DFT results

## orthorhombic PbIBr (lead bromoiodide) (#62), point defect Pb_i
r²SCAN+rVV10 with HSE06 band edges results
remark: further charges may be stable
ZPL for capture of a valence-band hole (initial charge state 0): 2.14 eV
structural relaxation energy after a defect of charge 0 captures a hole: 0.44 eV
avg. phonon energy (h⁺ capture at q = 0): 11 meV
lower bound on the electron–phonon coupling strength (Huang–Rhys S) for hole capture at defect charge 0: 39.1
classical hole capture barrier from the configuration coordinate diagram (initial charge 0): 1.67 eV
photoluminescence peak energy for radiative recombination of a valence-band hole with the defect in charge state 0: 1.71 eV

## zinc aluminate spinel (#227), point defect N_O
r²SCAN with HSE06 band edges results
0–0 transition energy for electron capture starting from charge state 0: 3.64 eV
reorganisation energy λ for electron capture by a centre of charge 0: 1.33 eV
mean energy of the phonons coupled to electron capture by a center of charge 0: 76 meV
lower bound on the Huang–Rhys factor S for electron capture in charge state 0: 17.4
classical energy barrier to non-radiative electron capture by the defect in charge state 0: 1.00 eV
photoluminescence peak energy for radiative recombination of a conduction-band electron with the defect in charge state 0: 2.31 eV

## triclinic AlVO4 (aluminium orthovanadate) (#2), point defect v_Al, lattice site 2i, frac. coords [0.46, 0.38, 0.71]
r²SCAN with HSE06 band edges results
remark: further charges may be stable
0–0 transition energy for electron capture starting from charge state -2: 2.49 eV
reorganisation energy λ for electron capture by a centre of charge -2: 0.86 eV
mean energy of the phonons coupled to electron capture by a center of charge -2: 91 meV
lower bound on the Huang–Rhys factor S for electron capture in charge state -2: 9.5
classical energy barrier to non-radiative electron capture by the defect in charge state -2: 0.76 eV
photoluminescence peak energy for radiative recombination of a conduction-band electron with the defect in charge state -2: 1.62 eV

## PbTi3O7 (P21/m), Ti on Pb's site
r²SCAN with HSE06 band edges results
remark: further charges may be stable
ZPL for capture of a valence-band hole (initial charge state +1): 2.86 eV
structural relaxation energy after a defect of charge +1 captures a hole: 0.96 eV
avg. phonon energy (h⁺ capture at q = +1): 71 meV
lower bound on the electron–phonon coupling strength (Huang–Rhys S) for hole capture at defect charge +1: 13.5
classical hole capture barrier from the configuration coordinate diagram (initial charge +1): 0.94 eV
photoluminescence peak energy for radiative recombination of a valence-band hole with the defect in charge state +1: 1.90 eV